DFT results

At the r2SCAN level, the vacancy-Si pair (VLa–SiLa) in hexagonal lanthanum(III) oxide [P3̄m1, #164] (charge -2, C1 but nearly Cs symmetry, local vibrational mode: the 2nd highest of 5, mainly a stretch of O-Si) (remark: its lab check passed, but had no case like this) shows a harmonic wavenumber ν̃ of 828 cm-1, an ω_harm (defect ²⁸Si → ³⁰Si) of 821 cm-1 and a harmonic LVM frequency with one ¹⁶O located 1.65 Å from the defect Si replaced by ¹⁸O of 801 cm-1.
According to HSE06, the Sr-C pair (SrHf–CO) in monoclinic hafnium dioxide (charge -1, spin 1/2, on the O site with 3 Hf at a mean 2.08 Å, about C1 symmetry, nucleus: Sr with 6 O at 2.27 to 2.48 Å, part of the defect, 2.86 Å from the atom with the most spin) (remark: the isotropic part lacks core polarization) has an isotropic ⁸⁷Sr hyperfine coupling constant of 1.85 MHz and a ⁸⁷Sr anisotropic hyperfine coupling b (A∥ = a + 2b) of -0.27 MHz.
According to r2SCAN+rVV10, one B atom on a free-standing trigonal-prismatic (1H) WSe₂ monolayer with one missing Se in each face at the closest possible spacing (remark: barely checked against measurements) has a binding energy at the most stable site (relative to the free atom, positive if bound) of 5.73 eV and an energy relative to an adatom on the pristine sheet, at its deepest site of -3.68 eV.
At the PBEsol level, La-doped antipolar orthorhombic Pbca ZrO₂ with 6.25% La on the cation sites and 1.56% charge-compensating O vacancies on the O sites (in-plane lattice fixed to the polar phase's (111) plane at -1% biaxial strain, most stable orientation of this phase, one Zr₃₀La₂O₆₃ special quasirandom structure) (remark: not checked against measurements) shows a relative energy with respect to the ferroelectric Pca2_1 film of -3.4 meV per formula unit.